crystal & system & functional & remark & bond dissociation energy at 0 K [eV] \\
\hline
Mg(OH) + Cl channel of gas-phase MgCl(OH) dissociation & - & B2GP-PLYP-D3(BJ)//ωB97X-D3(BJ) & not checked against measurements & 4.72 \\
gas-phase dissociation Ti(NMe2)(OH)3 → Ti(NMe2)(OH)2 + OH & - & B2GP-PLYP-D3(BJ)//ωB97X-D3(BJ) & not checked against measurements & 4.66 \\
gas-phase dissociation InMe2(OPh) → InMe(OPh) + CH3 & - & ωB97M-V//ωB97X-D3(BJ) & not checked against measurements & 2.73 \\
gas-phase dissociation Mg(EtCp) → Mg + EtCp & - & B2GP-PLYP-D3(BJ)//ωB97X-D3(BJ) & not checked against measurements & 1.90 \\
NbF$_2$ + F channel of gas-phase NbF$_3$ dissociation & - & r2SCAN-D4//ωB97X-D3(BJ) & not checked against measurements; a ground state's spin is unsure & 5.74 \\
gas-phase dissociation ScCl2(OEt) → ScCl2 + OEt & - & B2GP-PLYP-D3(BJ)//ωB97X-D3(BJ) & not checked against measurements; a structure keeps a stray imaginary mode & 5.31 \\
the gas-phase dissociation MgMe(NH2) → Mg(NH2) + CH3 & - & ωB97M-V//ωB97X-D3(BJ) & not checked against measurements & 2.86 \\
gas-phase dissociation Se(OH)(OiPr) → Se(OiPr) + OH & - & PBE0-D3(BJ)//ωB97X-D3(BJ) & not checked against measurements & 2.77 \\
gas-phase dissociation Si(SiMe3)F3 → SiF3 + SiMe3 & - & B2GP-PLYP-D3(BJ)//ωB97X-D3(BJ) & not checked against measurements & 3.70 \\
the gas-phase dissociation Mo(acac)2 → Mo(acac) + acac & acac: acetylacetonato & PBE0-D3(BJ)//ωB97X-D3(BJ) & not checked against measurements; a ground state's spin is unsure & 5.46 \\
gas-phase dissociation SnH2(NMe2)2 → SnH2(NMe2) + NMe2 & - & PBE0-D3(BJ)//ωB97X-D3(BJ) & not checked against measurements & 2.29 \\
gas-phase dissociation Mo(NtBu)H2 → MoH2 + NtBu & - & ωB97M-V//ωB97X-D3(BJ) & not checked against measurements; unsure, as CCSD(T) disagrees & 4.38 \\
SnBrI + I channel of gas-phase SnBrI$_2$ dissociation & - & ωB97M-V//ωB97X-D3(BJ) & not checked against measurements & 0.88 \\
reaction HBr(g) → Br(g) + H(g) & - & r2SCAN-D4//ωB97X-D3(BJ) & not checked against measurements & 3.69 \\
the gas-phase dissociation HSO2 → SO2 + H & - & ωB97M-V//ωB97X-D3(BJ) & not checked against measurements & 0.71 \\
CFI + I channel of gas-phase CFI$_2$ dissociation & - & CCSD(T)//ωB97X-D3(BJ) & not checked against measurements & 1.35 \\
the gas-phase dissociation GeH3(SiMe3) → GeH3 + SiMe3 & - & r2SCAN-D4//ωB97X-D3(BJ) & not checked against measurements & 3.05 \\
gas-phase dissociation C7F8 → C7F7 (SMILES F[C](F)c1c(F)c(F)c(F)c(F)c1F) + F & parent molecule: octafluorotoluene & PBE0-D3(BJ)//ωB97X-D3(BJ) & not checked against measurements & 4.81 \\
SiH$_3$ + Br channel of gas-phase SiH$_3$Br dissociation & - & r2SCAN-D4//ωB97X-D3(BJ) & not checked against measurements & 3.84 \\
the gas-phase dissociation CHFBr2 → CHFBr + Br & - & r2SCAN-D4//ωB97X-D3(BJ) & not checked against measurements & 2.66 \\
gas-phase dissociation MoCl5(NHMe2) → MoCl5 + HNMe2 & - & B2GP-PLYP-D3(BJ)//ωB97X-D3(BJ) & not checked against measurements & 1.27 \\
gas-phase dissociation SiEt(NMe2) → Si(NMe2) + C2H5 & - & r2SCAN-D4//ωB97X-D3(BJ) & not checked against measurements & 2.58 \\
gas-phase dissociation AlCl2(NHtBu) → AlCl2 + NHtBu & - & ωB97M-V//ωB97X-D3(BJ) & not checked against measurements & 4.36 \\
gas-phase dissociation Mn(MeCp)(CO) → Mn(CO) + MeCp & - & B2GP-PLYP-D3(BJ)//ωB97X-D3(BJ) & not checked against measurements; spin-contaminated; a ligand is only loosely held, with no true bond & 2.58 \\
gas-phase dissociation Hdmamp → (CH3)2NCH2C(CH3)2 + OH & parent molecule: 1-dimethylamino-2-methyl-2-propanol & B2GP-PLYP-D3(BJ)//ωB97X-D3(BJ) & not checked against measurements & 3.93 \\
reaction Ni(CO)$_3$(N$_2$)(g) → Ni(CO)$_2$(N$_2$)(g) + CO(g) & - & r2SCAN-D4//ωB97X-D3(BJ) & not checked against measurements & 1.32 \\
IrCl + H channel of gas-phase IrHCl dissociation & - & PBE0-D3(BJ)//ωB97X-D3(BJ) & not checked against measurements & 2.85 \\
the gas-phase dissociation InClI → InI + Cl & - & CCSD(T)//ωB97X-D3(BJ) & not checked against measurements & 1.95 \\
reaction TaCl$_4$(OCH$_2$CF$_3$)(g) → TaCl$_4$(g) + OCH$_2$CF$_3$(g) & - & B2GP-PLYP-D3(BJ)//ωB97X-D3(BJ) & not checked against measurements & 4.22 \\
reaction Al(OAc)(g) → Al(g) + OAc(g) & - & CCSD(T)//ωB97X-D3(BJ) & not checked against measurements & 5.43 \\
gas-phase dissociation Mo(EtCp)2H → Mo(EtCp)H + EtCp & - & B2GP-PLYP-D3(BJ)//ωB97X-D3(BJ) & not checked against measurements; a ground state's spin is unsure & 5.29 \\
AlH$_2$(C$_2$H$_4$) + H channel of gas-phase AlH$_3$(C$_2$H$_4$) dissociation & - & CCSD(T)//ωB97X-D3(BJ) & not checked against measurements & 2.90 \\